Computed values

## Sc5P4S (space group I4/mmm, #139), at 3 GPa
DFT (r2SCAN) results
volume: 18.1 Å³ per atom

## Sn2GeSe6, isolated sheet, +1% biaxial strain in its plane
DFT-PBEsol results
ionization energy: 5.88 eV

## PbAl2HfO6 (space group Amm2)
TASK results
onset of strong absorption (10 per μm): 5.783 eV
reflectance at 589 nm: 10.89 %
refractive index at 589 nm: 1.985
extinction coefficient at 589 nm: 0.000
refractive index at 193 nm: 2.431
extinction coefficient at 193 nm: 0.716

## In4Sn4Bi3Sb (space group P-43m, #215)
r2SCAN+rVV10 results
remark: doubtful: it includes the strain energy of another functional's geometry
formation energy: 0.16 eV per atom

## CH3BCl5NSi (space group P21/m, #11)
MACE-MPA-0+D3(BJ) (machine-learned potential) results
formation energy: -0.97 eV per atom

## VGaSe2 (space group R-3m, #166)
mBEEF results
density of states within about 0.2 eV of the Fermi level: 0.565 states/eV per atom
mean Fermi velocity: 4.292 10⁵ m/s

## Ni2AgCu2Al5 (space group C2/m, #12), +1.2% biaxial strain in the (010) plane
EAM (force field) results
remark: doubtful: it relaxed to a cell whose proportions differ from the given one's by over 8%
energy relative to the unstrained cell: 1.239 meV/atom
mean in-plane stress, positive in tension: 0.988 GPa

## ScMnFe2C (space group P4/mmm, #123)
DFT-PBEsol results
formation energy: -0.22 eV per atom

## Ga2Al3P5 (space group Cm, #8), -0.75% uniaxial strain along [100]
rSCAN results
energy relative to the unstrained cell: 0.617 meV/atom
uniaxial stress, positive in tension: -1.200 GPa

## Ir2CoZn (space group C2/m), spins parallel
DFT (LDA) results
remark: doubtful
volume: 12.7 Å³ per atom

## Ti5Ga (space group Cmmm)
DFT-PBEsol results
volume: 16.0 Å³ per atom

## Y3TaSe7 (space group Cmcm, #63)
DFT (r2SCAN) results
volume: 26.6 Å³ per atom

## Ge2Bi2Se5, sheet, +0.5% biaxial strain in its plane
hybrid DFT (HSE06) results
calculated band gap: 1.03 eV

## Y4SiPTeSe (space group Imma, #74), C2/m order with 50% unlike pairs
r2SCAN+SOC results
remark: doubtful: it includes the strain energy of another functional's geometry
formation energy: -1.68 eV per atom

## Ni3Fe2Co (space group Amm2, #38)
PET-OMat-S (machine-learned potential) results
formation energy: -0.02 eV per atom

## SnS (space group Pm-3m, #221)
DFT-PBEsol results
density of states within about 0.2 eV of the Fermi level: 0.523 states/eV per atom
mean Fermi velocity: 6.661 10⁵ m/s

## InScB2N4 (space group P3m1, #156)
hybrid DFT (HSE06) results
volume: 10.2 Å³ per atom

## PdCoO2 delafossite, +2% uniaxial strain along [0001], other dimensions held
DFT-PBEsol results
density of states within about 0.2 eV of the Fermi level: 0.203 states/eV per atom
mean Fermi velocity: 4.338 10⁵ m/s
energy relative to the unstrained cell: 6.593 meV/atom
uniaxial stress, positive in tension: 10.72 GPa

## TiTa3C3Si (space group R3m)
DFT (r2SCAN) results
density: 11.06 g/cm³
mean distance to the nearest neighbour: 2.248 Å
lattice constant a: 3.095 Å
lattice constant c: 35.55 Å
mean distance from the Ti site to its 6 nearest neighbours: 2.191 Å

## RhPd (space group I41/amd), +1% uniaxial strain along [001]
LAK results
density of states within about 0.2 eV of the Fermi level: 1.635 states/eV per atom
mean Fermi velocity: 3.049 10⁵ m/s

## LiLu2NbO6 (space group P21/c, #14)
SevenNet-0 (machine-learned potential) results
remark: without LO-TO splitting
highest zone-center phonon: 693 cm⁻¹

## Ge10SiC (space group Cm, #8), at 4 GPa
rMS-RPBEl results
calculated band gap: 0.00 eV

## ZrScGa4 (space group P6/mmm)
WC results
density of states within about 0.2 eV of the Fermi level: 0.296 states/eV per atom

## ZrNbMo2N4 (space group P-3m1)
MACE-MPA-0 (machine-learned potential) results
remark: without LO-TO splitting
highest zone-center phonon: 533 cm⁻¹

## Co2Ag (space group I4/mmm, #139)
DFT-PBEsol results
density of states within about 0.2 eV of the Fermi level: 0.802 states/eV per atom
mean Fermi velocity: 3.683 10⁵ m/s
spin polarisation near the Fermi level: -62.22 %
shear modulus (Hill average): 71.38 GPa
Young's modulus (Hill average): 187.7 GPa
elastic constant C11: 274.0 GPa

## ScCuAlSn (space group Pmmm, #47)
hybrid DFT (HSE06) results
calculated band gap: 0.00 eV

## BeCd3S2Te2 (space group R3m, #160)
HISS results
electron effective mass: 0.18 electron masses

## MnNi3Se2S2 (space group Cmm2)
PBEsol+DMFT results
largest lasting moment of a d shell in the paramagnet: 0.164 μB
largest instantaneous moment of a d shell: 2.036 μB
mass enhancement of the quasiparticles: 1.346

## Cs2UO2Cl4 (space group C2/m), +2.25% biaxial strain in the (001) plane
hybrid DFT (HSE06) results
calculated band gap: 4.21 eV

## BaCa2CuSi2O8 (space group P-3m1, #164)
MVS results
calculated band gap: 0.00 eV

## Ge3Si4C3 (space group Cm), at 8 GPa
DFT (r2SCAN) results
remark: doubtful: the cell's symmetry or starting geometry may have kept it from a lower structure
lattice constant a: 18.76 Å
lattice constant b: 3.134 Å
lattice constant c: 4.662 Å
density: 4.578 g/cm³
mean distance to the nearest neighbour: 1.983 Å
shortest distance from Ge to its first shell of neighbours: 1.952 Å

## C2H10N2Se5 (space group P21212)
LAK results
remark: doubtful: it includes the strain energy of another functional's geometry
formation energy: -0.07 eV per atom